{"compound": "CaTiO3 in its perovskite form", "system": "(001) film clamped to the lattice of SrRuO3, space group Pmn21, pseudocubic axes a ≤ b, single domain at 0 K and fixed strain", "method": "GGA-PBEsol", "remark": "the same calculation in r2SCAN+rVV10 missed its lab check; the cell is polar, so this may be a frozen ferroelectric's response; r2SCAN+rVV10 overestimates undoped CaTiO3's permittivity", "average static permittivity ⟨εs⟩": 55.5, "static out-of-plane permittivity": 67.8, "static relative permittivity along the a axis": 49.4, "static dielectric constant along b": 49.4, "c-axis static dielectric constant": 67.8}
{"compound": "(010) facet of beta-phase Ga2O3 hydroxylated to 5.8 terminal and 5.8 bridging OH sites per nm²", "system": "band of the O-H stretch of OH bonded to Ga (4 modes per cell), 1.4 nm² cell", "method": "GGA-PBEsol", "remark": "not checked against measurements", "surface-normal component of the infrared intensity per cell [km/mol]": 62}
{"compound": "substitutional In on the Mo site in freestanding 2H-MoSe2 monolayer", "method": "r2SCAN+rVV10", "remark": "not checked against measurements", "formation energy when neutral (from solid In and bcc Mo) [eV]": 4.06}
{"compound": "otherwise H-covered Si(001)-2×1", "system": "reaction SiCl2(g) → SiCl2* (addition to dangling bonds; the Si atom bridges the two sites) at the two atoms of one dimer (bare Si and bare Si), 2.36 nm² cell", "method": "transition-state theory on HSE06-D3(BJ)//r2SCAN+rVV10 with a ωB97M-V cluster correction", "remark": "r2SCAN+rVV10 missed its lab check on barriers; a lower path may exist", "log₁₀ of the first-order rate constant for reaction from the adsorbed state, in s⁻¹, at 400 °C": 4.2, "log₁₀ of the first-order rate constant for reaction from the adsorbed state, in s⁻¹, at 600 °C": 6.1, "log₁₀ of the first-order rate constant for reaction from the adsorbed state, in s⁻¹, at 800 °C": 7.2, "log₁₀ of the first-order rate constant for reaction from the adsorbed state, in s⁻¹, at 1000 °C": 8.0}